When tetragonal YInP$_2$O$_8$ in I$\bar{4}$m2 is calculated with PBEsol, the calculated bandgap energy is 3.38 eV.
When orthorhombic WRh in Pmma ((010) biaxial strain, ε = +2.4%) is calculated with HISS, the calculated bandgap energy is 0.00 eV. In experiments on unstrained WRh (phase not stated), the band gap is 0 eV (a metal, no gap).
When beta-KrF$_2$ in P4$_2$/mnm (1.5 GPa) is calculated with HSE06, the calculated bandgap energy is 4.62 eV.
We ran evGW0@r2SCAN on SrCaPb2TeSeS2 in Pm and found that its calculated bandgap energy is 2.41 eV.